First-principles data

K3BiNb2O9 (P4mm), +2.4% biaxial strain in the (001) plane
functional: DFT-PBE
density of states within about 0.4 eV of the Fermi level: 0.183 states/eV per atom
mean in-plane stress, positive in tension: 7.192 GPa

stage-2 lithiated graphite (LiC₁₂), +2.4% axial strain along [1-100] at fixed cross-section
functional: vdW-DF-C09
density of states within about 0.4 eV of the Fermi level: 0.128 states/eV per atom

MnZn₄ (Im-3m, cubic)
functional: DFT-r2SCAN
remark: not the ground state; doubtful
density of states within about 0.4 eV of the Fermi level: 0.664 states/eV per atom

CdMnPI (Cm, monoclinic), +2% (001) biaxial strain
functional: optB86b-vdW
density of states within about 0.4 eV of the Fermi level: 0.410 states/eV per atom
largest spin moment on one atom: 3.296 μB

orthorhombic TiNiSi, +1% (001) biaxial strain
functional: DFT-r2SCAN
density of states within about 0.4 eV of the Fermi level: 0.478 states/eV per atom

Co₂Ni₃Si₁₀ (I4/mmm, tetragonal)
functional: DFT-PBE
density of states within about 0.4 eV of the Fermi level: 0.210 states/eV per atom

TaNbN2 (P-6m2), P-6m2 order with 25% unlike pairs
functional: rev-vdW-DF2
density of states within about 0.4 eV of the Fermi level: 0.093 states/eV per atom

SnSi₅C₄Ge₂ (Cm, monoclinic), +0.75% (010) biaxial strain
functional: DFT-r2SCAN
density of states within about 0.4 eV of the Fermi level: 0.083 states/eV per atom
energy relative to the unstrained cell: 1.676 meV/atom
mean in-plane stress, positive in tension: 2.424 GPa

FePt₃Ni₂ (Pmmm, orthorhombic)
functional: DFT-PBEsol
remark: doubtful: the average over energy may be far from the value at the Fermi level itself, and can even change the other way
density of states within about 0.4 eV of the Fermi level: 1.236 states/eV per atom
spin polarisation near the Fermi level: -40.71 %

ordered NiGe₀.₁₂₅Si₀.₈₇₅ (Cm, monoclinic), +0.8% (001) biaxial strain
functional: DFT-r2SCAN
density of states within about 0.4 eV of the Fermi level: 0.283 states/eV per atom
mean in-plane stress, positive in tension: 1.912 GPa

NiAg11Sn3Sb (Pm), -1% biaxial strain in the (100) plane
functional: DFT-PBEsol
density of states within about 0.4 eV of the Fermi level: 0.311 states/eV per atom
energy relative to the unstrained cell: 1.109 meV/atom
mean in-plane stress, positive in tension: -1.052 GPa

CuZnO₂ (P3m1, trigonal)
functional: DFT-PBE
density of states within about 0.4 eV of the Fermi level: 0.615 states/eV per atom
spin polarisation near the Fermi level: -12.92 %
largest spin moment on one atom: 0.234 μB

CoAuAs2S2 (P21), -3% biaxial strain in the (010) plane
functional: DFT-PBE
density of states within about 0.4 eV of the Fermi level: 0.491 states/eV per atom
energy relative to the unstrained cell: 19.64 meV/atom
mean in-plane stress, positive in tension: -6.381 GPa

Nb₈CN₇ (P-3m1, trigonal), sheared by +3% between the [1-100] and [0001] axes
functional: DFT-PBE
density of states within about 0.4 eV of the Fermi level: 0.276 states/eV per atom
energy relative to the unstrained cell: 5.466 meV/atom
shear stress: 5.346 GPa

GaVC₂ (P3m1, trigonal), +2% (0001) biaxial strain
functional: DFT-PBEsol
remark: doubtful: the average over energy may be far from the value at the Fermi level itself, and can even change the other way
density of states within about 0.4 eV of the Fermi level: 0.375 states/eV per atom

Ta₃FeS₆ (P6₃22, hexagonal), -1.5% axial strain along [0001] at fixed cross-section
functional: DFT-r2SCAN
density of states within about 0.4 eV of the Fermi level: 0.227 states/eV per atom
spin polarisation near the Fermi level: 17.08 %
largest spin moment on one atom: 0.783 μB

ZrPd₆Ge₃Si₃ (P-6m2, hexagonal)
functional: DFT-PBEsol
density of states within about 0.4 eV of the Fermi level: 0.491 states/eV per atom

TiCo₂Ta (P4/mmm, tetragonal), sheared by +3.6% between the [001] and [110] axes
functional: rSCAN
density of states within about 0.4 eV of the Fermi level: 0.652 states/eV per atom
largest spin moment on one atom: 1.364 μB

In (indium) (R-3m, rhombohedral)
functional: DFT-r2SCAN
density of states within about 0.4 eV of the Fermi level: 0.405 states/eV per atom

Ti₇NbC₄ (R3m, rhombohedral), +1.2% (10-10) biaxial strain
functional: WC
density of states within about 0.4 eV of the Fermi level: 0.566 states/eV per atom

Pb₃Si₄C₃Ge₄ (R3m, rhombohedral)
functional: rVV10
density of states within about 0.4 eV of the Fermi level: 0.308 states/eV per atom

In6AsPO8 (P23), on the lattice of Li6AsPO8
functional: DFT (LDA)
density of states within about 0.4 eV of the Fermi level: 0.233 states/eV per atom

ordered W₀.₅Mo₀.₅O₂ (P-42₁m, tetragonal), in the WHfO₄ lattice
functional: rVV10+U
density of states within about 0.4 eV of the Fermi level: 0.328 states/eV per atom
spin polarisation near the Fermi level: -54.13 %
largest spin moment on one atom: 2.211 μB

Ti₅Nb₂N₇ (C2/m, monoclinic), C2/m-type order, 33% pairs of dissimilar atoms
functional: DFT (LDA)
density of states within about 0.4 eV of the Fermi level: 0.399 states/eV per atom
energy relative to the C2/m order with 48% unlike pairs: 2.116 meV/atom

HfCoNiSi2 (F222), F222 order
functional: DFT-PBE
density of states within about 0.4 eV of the Fermi level: 0.654 states/eV per atom
energy relative to the I-4m2 order: -5.743 meV/atom

AgS₄Cl (I4₁/amd, tetragonal)
functional: WC
remark: doubtful: the cell's symmetry or starting geometry may have kept it from a lower structure
density of states within about 0.4 eV of the Fermi level: 0.730 states/eV per atom

EuBi3 (P4/mmm), +1.5% biaxial strain in the (001) plane
functional: DFT-r2SCAN
density of states within about 0.4 eV of the Fermi level: 0.863 states/eV per atom
largest spin moment on one atom: 6.894 μB

Sn₂GeSiS₈ (Cmm2, orthorhombic)
functional: SCAN
density of states within about 0.4 eV of the Fermi level: 0.142 states/eV per atom

Ba₃TaTi₂O₉ (P4/mmm, tetragonal), sheared by +3.38% between the [100] and [001] axes
functional: DFT-r2SCAN
remark: doubtful
density of states within about 0.4 eV of the Fermi level: 0.192 states/eV per atom

Ti3Mo3Co7 (R3m), -1.5% biaxial strain in the (11-20) plane
functional: DFT-PBEsol
density of states within about 0.4 eV of the Fermi level: 1.178 states/eV per atom
mean in-plane stress, positive in tension: -7.467 GPa

Sb₄AlGaN₃P₃ (P3m1, trigonal)
functional: PW91
density of states within about 0.4 eV of the Fermi level: 0.234 states/eV per atom

ordered TiSi₀.₅Ge₁.₅ (P3m1, trigonal), in the Sn₂SiGe₃ lattice
functional: DFT-r2SCAN
density of states within about 0.4 eV of the Fermi level: 0.385 states/eV per atom